{"compound": "TaNbAsP", "space_group": "Imm2", "system": "-1.6% biaxial strain in the (100) plane", "method": "GGA-PBE", "remark": "doubtful: the k-mesh, or the interpolation on it, may be too coarse", "DOS within ~0.2 eV of EF [states/eV per atom]": 0.140}
{"compound": "hexagonal HfN₂V", "space_group": "P6̄", "method": "TPSS", "remark": "doubtful: it includes the strain energy of another functional's geometry", "formation energy [eV/atom]": -1.2}